Calculated properties

Formula, Space group, System, Method, Remark, E_vac − E_CBM [eV]
CoPTe, Pca21, "(100) surface, 8.7 Å film", mBEEF, -, 4.78
CsLiHgF6, P312, "(11-20) surface plane, 5.5 Å thin film", PBEsol, "doubtful: the cells may differ in a second way, such as a distortion that only some of them made, so their differences needn't come from the stated change", 6.99
MgLa2SiO6, I4/m, "(100) surface plane, 10.7 Å thin film", HSE06, -, 1.88
Hg2Zn3S2Te3, Imm2, "(010) surface plane, 6.4 Å thin film", HSE06, -, 3.93
Mg2Al2Se5, P-3m1, "nanosheet, number of layers: 2", r2SCAN+D3(BJ), -, 3.20
Al2PAs, Pca21, "(100) surface plane, 13.6 Å thin film", sX-LDA, -, 4.33
NaLuO2, R-3m, "(11-20) surface plane, 9.9 Å thin film", HSE12, -, 1.29
In4GaAs5, R3m, "(11-20) surface plane, 4.2 Å thin film", PBEsol, -, 3.65
RaCd2As2, P-3m1, "(11-20) surface, 4.5 Å film", TM, -, 2.92
Ba2CdTeO6, Fm-3m, "(110) surface plane, 11.8 Å thin film", HSE06, -, 4.16
BaZnSe2, P42/m, "(101) surface, 12.8 Å film", HSE03+SOC, -, 3.08
In5AsSb4, Cm, "(010) surface plane, 9.1 Å thin film", HISS+SOC, -, 3.64
SrIn2SnO6, -, "(11-20)-oriented slab, ~11 Å thick, indexed on the ordered crystal's axes, outermost O replaced by S", WC, -, 4.72
YInI6, C2, "nanosheet, number of layers: 3", HISS, -, 4.47
V2Sn3S10, C2/m, "nanosheet, 1L", HSE06+D3(BJ), "doubtful: the cells may be in different spin or electronic states, so their differences needn't come from the stated change", 6.22
nickel diselenide, P-3m1, "nanosheet, 1L", TASK, -, 4.77